Calculated properties

At the OFR2 level, HfFeIrIn [F-43m, no. 216] ((110) biaxial strain, ε = -1.2%) shows a theoretical band gap of 0.00 eV.
At the HSE12s level, WNb2C3 [Amm2, no. 38] (fixed WMo2C3 cell) shows a density of states within about 0.2 eV of the Fermi level of 0.428 states/eV per atom.
According to WC, HfTiNi3W [R3m, no. 160] has a density of states within about 0.4 eV of the Fermi level of 1.186 states/eV per atom.
At the PET-OMat-S (machine-learned potential) level, In7As5Sb2 [I-4m2] shows a lowest optical phonon at the zone centre (negative if imaginary) of 29.68 cm⁻¹, a mean lattice thermal conductivity at 300 K of 8.085 W/(m K), a lattice thermal conductivity across the c axis at 300 K of 9.191 W/(m K) and a mean lattice thermal conductivity at 300 K with a single isotope of each element of 8.099 W/(m K).
According to optB88-vdW, Mo2W2Se3S5 [Cm] (remark: doubtful: it includes the strain energy of another functional's geometry) has an energy of mixing from MoWSe4 and MoWS4 in the P-6m2 structure of -1.611 meV/atom.
According to MACE-MPA-0 (machine-learned potential), AuAsO4 [I-4, no. 82] has a bulk modulus of 36 GPa.
According to HSE06 hybrid DFT, Zr3Pd4Bi4 [I-42m] has a theoretical band gap of 0.61 eV.
At the HSE12s level, TaNi6Si4 [P-6m2] shows a theoretical band gap of 0.00 eV.
At the PET-OMat-S (machine-learned potential) level, MnCoAl [P4/nmm] shows a shear modulus (Hill average) of 101.0 GPa, a Young's modulus (Hill average) of 254.2 GPa, an elastic constant C11 of 284.1 GPa, an elastic constant C12 of 113.6 GPa, an elastic constant C13 of 146.1 GPa and an elastic constant C33 of 207.2 GPa.
According to r2SCAN meta-GGA, CaH4O2Br2 [C2/m, no. 12] has a volume of 19.2 Å³ per atom.
At the GAM level, IrSiS [P21/c] shows a hole mass (harmonic mean over directions) of 0.359 m_e.
At the HSE06 hybrid DFT level, Hf2V2W3 [R-3m, no. 166] shows a volume of 16.5 Å³ per atom.